Br$_{3}$V, 2D sheet, ε$_{biax}$ = +1.5% in plane / DFT-HSE06 / net magnetization: 0.50 μB/atom
PbCdTe2 (P3m1) / HSE06@PBE / calculated VBM–CBM gap: 1.23 eV
Ga2PSb (R3m), -3.6% biaxial strain in the (11-20) plane / DFT-PBE / lattice strain Δd/d$_{0}$ of the (11$\bar{2}$0) planes: 2.416 %
SnGeSTe (R3m), -3.6% biaxial strain in the (0001) plane, other dimensions held / DFT-PBEsol / lowest q = 0 optical phonon frequency ν$_{opt}$ (minus sign if imaginary): 83.77 cm^-1